Task: estimate the r2SCAN+rVV10 result for Cs3Nb2S11 in P21/c.
Answer: average net Bader charge per Cs atom 0.84 e, average net Bader charge per Nb atom 1.94 e and average net Bader charge per S atom -0.58 e